Calculated properties

Calculations on PdAuSn₆Sb₂ (C2) with r2SCAN+SOC (remark: doubtful) yield a density of states within about 0.2 eV of the Fermi level of 0.384 states/eV per atom. Calculations on the MgZr₃Rh₄ (112̄0) surface (R3̄m) (film 11.4 angstroms in thickness) with DFT (r2SCAN) yield a mean distance to the nearest neighbour of 2.694 Å, a distance between the film's outermost nuclei of 9.628 Å and a shortest distance between two atoms of 2.587 Å. Calculations on a slab model of the (001) surface of Rh₃Ni₄ (t_film ≈ 12 Å, surface ∥ parent {100}_cubic, outermost Rh → Ir) with hybrid DFT (HSE06) yield a theoretical band gap of 0.00 eV. Calculations on Y₃Sc₃In₂N₈ (R3̄m) with hybrid DFT (HSE06) yield a theoretical widest gap near the Fermi level of 1.520 eV and a theoretical gap between filled and empty levels of 1.520 eV. Calculations on SiGe₂ (C222₁) with DFT-PBEsol yield an elastic Debye temperature of 396.7 K. With PBEsol+D3, we obtain for the (010) surface of In3Ga2As4Sb (Cm) (8.5 Å film) an ionization potential of 4.92 eV. With PET-MAD-S 1.6 (machine-learned potential), we obtain for Nb substituting for Hf (12-fold site) in Hf6VAs2 (P31m) (1 in 18) a substitution energy of 0.01 eV. With DFT (r2SCAN), we obtain for Sb(Te) in HfTeH₂ (R3m) (on 1 of 16 sublattice sites) (remark: doubtful) a substitution energy of 1.33 eV.